[PBE] BC8La (C2/m, no. 12): computed E_g = 0.0 eV
[HSE06] BiCl3 (P2_1/c, no. 14): computed E_g = 4.0 eV
[HSE06] Cl6HgRe (R3, no. 146): computed E_g = 2.5 eV
[r2SCAN+U] Rb2AlCrF6 (Fm-3m): computed E_g = 0.4 eV